Simulation summary

Crystal, Symmetry, Case, Theory, Result
CaSiTeO₆, "P6̄c2, no. 188", "+4.5% strain along the [0001] axis, no transverse cell relaxation", r²SCAN, lowest zone-center optical phonon frequency (negative if imaginary) 53.52 cm^-1; average ε_∞ 3.147; polarization-averaged long-wavelength refractive index 1.774; birefringence n_∥ − n_⊥ relative to the optic axis -0.140
Nb₂PtAl₃ intermetallic, "Cmmm, no. 65", "(001)-plane biaxial strain: +2%, cell clamped out of plane", r²SCAN, lowest zone-center optical phonon frequency (negative if imaginary) 57.50 cm^-1
CaCs₂Cl₂I₂, "I4/mmm, no. 139", -, r²SCAN, lowest zone-center optical phonon frequency (negative if imaginary) 30.83 cm^-1; average ε_∞ 2.842; polarization-averaged long-wavelength refractive index 1.686; birefringence n_∥ − n_⊥ relative to the optic axis 0.021
Mo2C, P-3m1, -, HSE06, lowest zone-center optical phonon frequency (negative if imaginary) 209.6 cm^-1